Simulation summary

According to DFT (PBEsol), MgCdZn3S5 [R3m] has a bulk modulus B of 69 GPa.
At the PET-OMat-S+D3(BJ) (machine-learned potential) level, H2AlI5 [P1] shows a bulk modulus B of 8 GPa.
At the PET-OMat-S (machine-learned potential) level, Ti2PtNiGe2 [P-4m2] shows a bulk modulus B of 142 GPa.
According to PET-MAD-S 1.6 (machine-learned potential), Zr3NbN2 [Amm2] has a bulk modulus B of 177 GPa.
At the PET-OMat-S (machine-learned potential) level, Sr2LaSi6 [P6/mmm] shows a bulk modulus B of 52 GPa.
According to SevenNet-l3i5 (machine-learned potential), ordered Ga0.25Al0.75Sb0.25As0.75 [R3m] has a bulk modulus B of 59 GPa.
According to DFT (PBEsol), V4GaSiC2 [P-6m2] has a bulk modulus B of 205 GPa.
According to PET-MAD-S 1.6 (machine-learned potential), MgCuZn2 [P63/mmc] has a bulk modulus B of 77 GPa.
According to PET-OMat-S (machine-learned potential), ordered K2S0.5Se0.5 [P4/mmm] has a bulk modulus B of 18 GPa.
According to PET-OMAD-S (machine-learned potential), ordered Mg0.25Zn0.5Cd0.25S0.75Se0.25 [Cm] has a bulk modulus B of 63 GPa.
At the HSE06 hybrid DFT level, ordered CuGa0.5Al1.5 [P-4m2] shows a bulk modulus B of 95 GPa.
According to DFT (PBEsol), Rb2SiH6 [Fm-3m] has a bulk modulus B of 19 GPa.
According to DFT (PBEsol), Sc2TiN2 [R-3m] has a bulk modulus B of 142 GPa.
At the DFT (PBEsol) level, Ir4Ni [Immm] shows a bulk modulus B of 357 GPa.
According to DFT (PBEsol), Cd4Se3O [Cm] has a bulk modulus B of 47 GPa.
At the DFT (PBEsol) level, Sc3Ru2Cd [P4/mmm] shows a bulk modulus B of 111 GPa.